At the ωB97M-V/SMD//B3LYP-D4 level, the first transition state in the aqueous cleavage of the Zr-N bond of Zr(OH)3-NHZr(OH)3 (a cluster model of the oxidised surface of a nitride of Zr) by H2O2 (keeping its O-O bond) (3 further explicit waters, etchant at 1 mol/L, a path on which the metal first binds the new group; at this point: Zr-O forms) shows a Wiberg bond index of the Zr–N bond to the leaving group of 0.59, an IAO partial charge of the central Zr of 1.80 e, an intrinsic atomic orbital (IAO) charge of the departing nitrogen of -0.98 e and a WBI(Zr–O, forming) of 0.06.